| crystal | symmetry | theory | energy of mixing ΔE_mix (reference states: InGa2Al3P6 and InGa2Al3N6, both in space group P1) [meV per atom] |
|---|---|---|---|
| InGa2Al3P2N4 | Cm | PBEsol | 249.7 |